Calculations on the (010) surface of ZnTiN2 (space group Pna21) (16.2 Å film) with PET-OMAD-S (machine-learned potential) yield a surface energy σ of 1.7 J m⁻².
Calculations on the (0001) face of trigonal AgPt₂Te₃ (space group P3̄m1) (15.5 Å film) with r2SCAN yield a N(E) within ~0.2 eV of EF of 0.122 states/eV per atom.
Calculations on the (110) face of cubic Al₂FeMn (space group Fm3̄m) (4.1 Å film) with rev-vdW-DF2+SOC yield a WF of 4.7 eV.
With rev-vdW-DF2, we obtain for the (110) surface of Sr2MgSn (space group Fm-3m) (17.0 Å film) (remark: doubtful: it includes the strain energy of another functional's geometry) a surface energy σ of 0.6 J m⁻².
With N12-SX, we obtain for hexagonal OSr (space group P6₃/mmc) a calculated smallest direct gap of 4.098 eV. Measurements on OSr (NaCl type, Fm-3m) find a smallest direct gap of 5.79 eV (single crystal, 2 K, direct gap at X point).
With LDA, we obtain for monoclinic FeO₃Rb₃ (space group C2/m) a largest on-site spin moment of 3.776 μB.
Calculations on rhombohedral Ge₃La₈Se₅ (space group R3̄m) with MS1 yield a N(E) within ~0.4 eV of EF of 0.293 states/eV per atom.
With r2SCAN, we obtain for a Mo atom occupying a Mn lattice site in cubic AsFeMn (space group F4̄3m) (1 in 8) (remark: doubtful) a lattice parameter a of 5.579 Å, an avg. dopant–NN distance (4 neighbors) of 2.396 Å and a relative variation of the volume per atom of -0.458 %.
With LAK, we obtain for a sheet of CdAt2 (space group R-3m) (1 layer) (remark: doubtful) an electron effective mass m* of 0.20 m0.
With optB88-vdW, we obtain for Mo substituting for V (site 3 of 3) in Ta4V3Rh (space group P4/mmm) (1 in 12) a N(E) within ~0.4 eV of EF of 1.058 states/eV per atom.
With r2SCAN, we obtain for the (100) face of orthorhombic AlGa₂LaPt (space group Imm2) (4.3 Å film) a WF of 4.0 eV.
With HISS, we obtain for a Hf atom occupying an Y lattice site in tetragonal BiO₂Y₂ (space group I4/mmm) (10% Hf) a N(E) within ~0.4 eV of EF of 0.104 states/eV per atom.
With r2SCAN+SOC, we obtain for a nanosheet of Se₄Te₂Zr₃ an E_vac − E_VBM of 5.2 eV.
With PBEsol, we obtain for a Hf atom occupying a Ti lattice site (next to 2 Al and 10 Ti) in tetragonal AlTi₈ (space group I4/mmm) (1 in 24) a substitutional energy of 0.2 eV.
With WC, we obtain for the (010) face of monoclinic PdV₅ (space group C2/m) (9.1 Å film) a WF of 3.4 eV.
Calculations on a Mo atom occupying a Ga lattice site in chalcopyrite AgGaSe₂ (space group I4̄2d) (1 in 10) with HSE06 yield a calculated electronic gap between occupied and empty levels of 0.609 eV, a total spin moment per cell of 1 μB and a largest on-site spin moment of 0.816 μB.